Calculations on NiI(g) + e⁻ → Ni⁻(g) + I(g) with ωB97M-V//ωB97X-D3(BJ) (remark: not checked against measurements; includes a large, rough spin-orbit shift) yield a 0 K thermochemical limit for the reaction of 1.89 eV.

Calculations on an In atom (with a share of the trapped electrons; neighbours O at 2.14, 2.32, 2.46 and 2.47 Å; nearest metal Zn at 3.04 Å; 2.65 Å from the defect) at interstitial H (charge -1; as a hydroxyl; nearest metals Zn at 2.3 Å, Zn at 2.5 Å, Zn at 2.6 Å, In at 2.7 Å and Ga at 3.3 Å) in amorphous form of InGaZnO4 with LAK ΔSCF on r²SCAN geometries (remark: not checked against measurements; a learned potential made the glass; it may ionize in a larger cell; metals trap two of the electrons, and in HSE06 such forms are almost never as stable as charge +1; without the cell's charged background, about 0.2 eV higher per unit of positive charge) yield an In 3d chemical shift in binding energy, referenced to the average of all In sites in the defect-free film of -0.74 eV.

Calculations on a Li_Ga center in α-GaN (total spin moment of 2 μB in the 0 charge state and 1 μB in the -1 charge state) with DD-r²SCAN + one-dimensional multiphonon theory with HSE06 coupling (remark: from an extrapolated curve; near or past the s-wave limit, so it only shows fast capture; such values missed their lab check badly, and real capture can be far faster) yield a direct multiphonon hole capture cross-section at room temperature, charge state -1 of 2.4e-13 cm².

Calculations on the reaction O-H* + Ru(EtCp)(dmpd) → O-Ru(EtCp)* + Hdmpd (Ru(EtCp)(dmpd) = (2,4-dimethylpentadienyl)(ethylcyclopentadienyl)ruthenium) at a full inhibitor layer of (dimethylamino)trimethylsilane (bound by SiMe3(NMe2) + H* → SiC3H9* + C2H7N; 0.7 per nm²) on methylated amorphous SiO2 (a model of SiOCH), with 2.8 Si-CH3 and 1.4 OH per nm² (1.45 nm² cell) with rev-vdW-DF2//r²SCAN+rVV10 (remark: not checked against measurements; one patch of a glass that a learned potential made; the slab may have a lower form) yield a reaction energy before product desorption, relative to the separated reactants of 0.20 eV and an overall reaction energy, separated reactants to separated products of 1.83 eV.

Calculations on the reaction Si(CH3)(N(C(CH3)(NCH3))(CH3))* → SiN(C(CH3)(NCH3))(CH3)* + CH3* on Co(0001) with harmonic transition-state theory on r²SCAN+rVV10//rev-vdW-DF2 (remark: the same calculation in rev-vdW-DF2 missed its lab check on barriers) yield a decadic logarithm of the forward rate coefficient in s⁻¹ at 200 °C of 0.1, a decadic logarithm of the forward rate coefficient in s⁻¹ at 300 °C of 2.4, a decadic logarithm of the forward rate coefficient in s⁻¹ at 400 °C of 4.0 and a log₁₀(k_−1/s⁻¹), reverse step, per site with θ = 1 for each reacting adsorbate, T = 300 °C of 3.8.

Calculations on an In atom (neighbours O at 2.06, 2.09, 2.11 and 2.32 Å; nearest metal Ga at 3.13 Å; 1.92 Å from the defect) with the most spin in its sphere at an O vacancy (charge +1; the missing O was bonded to 4 In; nearest metals In at 1.9 Å, In at 2.3 Å, In at 2.5 Å, In at 2.7 Å and In at 3.6 Å) in non-crystalline In–Ga–Zn oxide with [In]:[Ga]:[Zn] = 2:1:1 with HSE06 on r²SCAN geometries (remark: not checked against measurements; a learned potential made the glass; this method's Ga and In couplings were 30 to 70% too small in two measured radicals; the isotropic part lacks core polarization; this form is never the stable one in HSE06) yield an isotropic ¹¹⁵In HFCC of 2478 MHz, a principal ¹¹⁵In hyperfine coupling constant of least magnitude of 2395 MHz, a principal value of A(¹¹⁵In) with the second-largest magnitude of 2397 MHz and a largest-magnitude eigenvalue of the In-115 hyperfine matrix of 2642 MHz.

With HSE06 at r²SCAN's lattice, we obtain for C_Si–O_N in β-Si3N4 (charge -2, C1 symmetry, local vibrational mode: the 2nd highest of 2 found about its light atoms, in a phonon gap) (remark: its lab check passed, but had no case like this; may lie within the host's longitudinal optical band) a harmonic frequency of 764 cm^-1.

Calculations on hexagonal close-packed Mg with TASK (remark: not checked against measurements) yield an areal ballistic conductance for transport normal to the (0001) plane of 0.511 ×10¹⁵ S/m², an areal ballistic conductance for transport normal to the (10-10) plane of 0.457 ×10¹⁵ S/m², an areal ballistic conductance for transport normal to the (11-20) plane of 0.470 ×10¹⁵ S/m², an areal ballistic conductance for transport normal to the (10-11) plane of 0.488 ×10¹⁵ S/m² and a ballistic conductance per area, mean over all planes of 0.499 ×10¹⁵ S/m².

Calculations on the aqueous oxidation of the Si-H bond of Si(AsH2)(SiH3)(OH)-H (a cluster model of silicon with arsenic) by H2O2 (3 further explicit waters, etchant at 1 mol/L, multistep oxidation) with LC-ωPBE-D3(BJ)/SMD//B3LYP-D4 (remark: this method missed its lab check; in ωB97M-V/SMD it lies below a neighboring minimum, so is no barrier from that side) yield a G(TS1) − G(separated reactants) for Si–O bond formation with H transfer at 25 °C of 68.2 kJ/mol.

With HSE06 on r²SCAN geometries, we obtain for an O atom (bonded to 1 In and 3 Zn at 1.89 to 2.29 Å) in amorphous In-Ga-Zn oxide (In:Ga:Zn = 3:1:2) (defect-free, quenched sample 4) (remark: such values missed their lab check; a learned potential made the glass) a nuclear quadrupole coupling constant C_Q of ¹⁷O of -4.11 MHz.

With rev-vdW-DF2, we obtain for a 3-atom Pt cluster on a free monolayer of MoS2, with one top S in 16 missing (lowest form found, unreacted with the surface) (remark: the same calculation in r2SCAN+rVV10 missed its lab check) an energy per atom above the bulk-metal reference of 1.38 eV.

With binary-encounter-Bethe (BEB) theory on Hartree-Fock orbitals with an ωB97M-V threshold, we obtain for gaseous Mo(MeCp)2 (name: bis(methylcyclopentadienyl)molybdenum) (remark: not checked against measurements; Hartree-Fock's electronic state may differ from DFT's) a Maxwellian electron-impact ionization rate coefficient at T_e = 2 eV of 2.3e-15 m³/s, a Maxwellian electron-impact ionization rate coefficient at T_e = 3 eV of 1.2e-14 m³/s, a Maxwellian electron-impact ionization rate coefficient at T_e = 5 eV of 5.7e-14 m³/s and a Maxwellian electron-impact ionization rate coefficient at T_e = 10 eV of 2.5e-13 m³/s.

Calculations on an In atom (bonded to 6 O at 2.10 to 2.36 Å) in amorphous In-Ga-Zn oxide (In:Ga:Zn = 2:2:1) (defect-free, quenched sample 5) with r²SCAN with semicore states (remark: such values missed their lab check, which had only other elements; a learned potential made the glass) yield a quadrupole coupling constant C_Q of ¹¹⁵In of 129 MHz.

With B2GP-PLYP-D3(BJ)//ωB97X-D3(BJ), we obtain for I atom loss from gaseous InClI2 to form InClI (remark: not checked against measurements) a bond dissociation energy (BDE) at 0 K of 2.59 eV.

With r²SCAN+rVV10, we obtain for RuO4 adsorbed on bare W(110) surface (cell footprint 1.13 nm²) (remark: a lower, reacted state exists) a molecular ΔE_ads (negative for binding) of -9.63 eV.

With r²SCAN, we obtain for Au migration by the interstitial mechanism in TaSi2 (P6222) an Au magnetic moment at the saddle point of 0.0 μB, a relaxation volume at the saddle point of 22.9 Å^3, a closest Au-Si contact in the saddle-point configuration of 2.53 Å and a closest Au-Ta contact in the saddle-point configuration of 2.73 Å.

Calculations on the gas-phase ligand exchange Ir(acac)(cod) + BH3 → IrH(cod) + BH2OC(CH3)(CHC(CH3)(O)) (acac: acetylacetonate, cod: 1,5-cyclooctadiene) with PBE0-D3(BJ)//ωB97X-D3(BJ) (remark: not checked against measurements) yield a H(products) − H(reactants) at 298 K of 8.2 kJ/mol.

Calculations on Mo vacancy in Mo5Si3 (I4/mcm) with r²SCAN (remark: not checked against measurements) yield an activation volume of migration along the c axis of -0.4 Å^3, a harmonic TST attempt frequency (Vineyard) for hops along c of 220 THz and a magnitude of the imaginary frequency at the saddle point along c of 3.8 THz.

With PBEsol ΔSCF on r²SCAN+rVV10 geometries, we obtain for a C atom (in C4F5; bonded to 2 F and C, and to O of the surface) of reacted hexafluorobutadiene (split into C4F5 (on Hf and O) and F (on Hf)) on clean m-HfO2(-111) (adsorbed at an areal density of 0.76/nm²) (remark: not checked against measurements; other products may be lower) a C 1s binding energy minus that of C bonded to 2 F and C in gaseous C4F6 of 0.39 eV.

Calculations on Ca,O-codoped wurtzite AlN with 2.08% of the cation sites occupied by Ca and 2.08% of the anion sites by O (zero stress, one Al47CaN47O special quasirandom structure (SQS)) with r²SCAN yield a longitudinal acoustic velocity along c (open circuit) of 10.98 km s⁻¹.

With RPBE//rev-vdW-DF2, we obtain for CH3OH* dissociation to CH3O* + H* on CH2CHCH2/Mo(110) with 2.7 CH2CHCH2 species/nm² (1.12 nm² of surface per periodic cell) a transition-state energy relative to the adsorbed reactant of 0.39 eV, a transition-state energy relative to the separately adsorbed products of 1.71 eV and an E_TS(covered) − E_TS(clean), both relative to the gas phase of 0.29 eV.

Calculations on the (101) symmetric tilt grain boundary about the [010] axis in θ-CuAl2, with Mo replacing Al (GB solute coverage = 1.08 atoms nm⁻²) with r²SCAN (remark: not checked against measurements; a lower structure of the clean boundary exists) yield a ΔE_seg, most stable site, referenced to the like site in bulk CuAl2 (negative for binding) of -0.28 eV.

Calculations on the band of the antisymmetric Zr-F stretch of F bonded to three Zr (mixed with the Zr-F stretch of F bonded to two Zr; 3 modes per cell) on fluorinated monoclinic ZrO2(-111), with 18.0 F per nm² (1.3 nm² cell) with rev-vdW-DF2 (remark: such values missed their lab check in r2SCAN+rVV10) yield an intensity-weighted mean harmonic frequency of 504 cm^-1.

Calculations on an O atom (bonded to 4 In; 3.99 Å from the defect) at interstitial H (charge -1; as a hydroxyl; nearest metals In at 2.5 Å, Ga at 2.5 Å, In at 2.6 Å, In at 2.6 Å and In at 2.9 Å) in amorphous In-Ga-O with In:Ga = 2:1 with r²SCAN (remark: not checked against measurements; a learned potential made the glass; it may ionize in a larger cell; metals trap two of the electrons, and in HSE06 such forms are almost never as stable as charge +1; includes a lasting rearrangement of the glass; without the cell's charged background, about 0.2 eV higher per unit of positive charge; with the core hole its sign may differ) yield a ΔE_B(O 1s, initial state) with respect to the pristine-film O average of 0.09 eV and a defect-induced initial-state shift in the O 1s binding energy of the same atom of 0.06 eV.